Calculated properties

HSE predicts that Hf2TiVO8 (hafnium titanium vanadium oxide) [Pmmm] has a calculated energy gap between occupied and unoccupied states of 2.476 eV and a largest on-site spin moment of 0.892 μ_B. GGA-PBEsol predicts that CdCu2SiSe2Te2 [C2] has a calculated energy gap between occupied and unoccupied states of 0.195 eV. TPSS gives ordered Ge0.875Si0.125 [Pm] a calculated energy gap between occupied and unoccupied states of 0.000 eV. LDA predicts that a neutral Sb interstitial in In2Ga6As3Sb5 [Fmm2] (32-atom cell) has a calculated energy gap between occupied and unoccupied states of 0.000 eV. r²SCAN gives Ir substituting for Fe in MnFe2Al [I4/mmm] (1 in 16) (remark: doubtful: the moment doesn't fit the electron count, so bands are partly filled on this k-mesh) a calculated energy gap between occupied and unoccupied states of 0.000 eV. r²SCAN gives V_In (q = 0) (site 3 of 5) in GaIn5P4Sb2 [P3m1] (36-atom supercell) a calculated energy gap between occupied and unoccupied states of 0.000 eV. AM05 predicts that S_Te in Ge3Se2Te [P21/m] (1 out of 8) (remark: doubtful: the k-points may have missed a band edge, or a crossing of bands) has a calculated energy gap between occupied and unoccupied states of 0.116 eV. r²SCAN+D3(BJ) predicts that C_B (5-fold site) in cesium octahydrotriborate [Cmcm] (1 out of 18) has a calculated energy gap between occupied and unoccupied states of 2.085 eV.